We ran r²SCAN on an isolated Cu solute atom in MoTi4C4 (I4/m) and found that its solution energy of Cu relative to its pure element is 1.85 eV, its E_sol(Cu) at the solubility limit is 1.85 eV, its change in crystal volume on incorporating a single copper impurity is -0.8 Å3 and its change in heat of solution ΔH_sol on going from the elemental reference to saturation is 0.00 eV.